DFT (r2SCAN) predicts that orthorhombic Al6Ge [Cmcm] has a density of 3.26 g/cm³, an energy above competing phases of 179 meV/atom, a cohesive energy of 3.45 eV/atom and a states at Fermi level of 0.38 per eV per atom. r2SCAN+rVV10 predicts that orthorhombic SnHgGeAs2 (013) [Imma] has a work function of 4.47 eV. r2SCAN+rVV10 predicts that Bi2SO5 [P-1] has a calculated least direct gap of 2.01 eV. DFT (r2SCAN) gives Be2CON2 [Pmc21] a volume of 7.2 Å³ per atom. DFT (r2SCAN) predicts that orthorhombic Fe3Ni2Te3 [Cmcm] has a shear modulus of 27 GPa and a Young's modulus of 73 GPa. r2SCAN+U gives monoclinic WCuO4 [C2/c] a lead of the best altermagnetic order over the best other of -1.4 meV per magnetic atom. HSE06+D3 predicts that triclinic SnCu3O5 [P1] has a calculated band gap of 2.64 eV. DFT (r2SCAN) gives rhombohedral GaRu3Fe4 [R-3m] a calculated band gap of 0.00 eV. DFT-PBEsol predicts that tetragonal Al8Ni7Mg15O15 [P4/mmm] has a formation energy of -2.02 eV per atom. r2SCAN+rVV10 predicts that triclinic MoSe4 [P-1] has a volume of 24.3 Å³ per atom. DFT (r2SCAN) predicts that orthorhombic CuPd3V4 [C222] has a volume of 14.0 Å³ per atom. PBEsol+DMFT at 300 K with a fixed double counting gives orthorhombic Ti4Fe4La8GeAsP2N12 [Pmm2] (double counting: fixed, bands: pbesol, kelvin: 300) a magnetic ions' share of the states at the poorer edge of the gap by DMFT, taken as 0 if there is no gap or a wide band sets it of 0.00 %.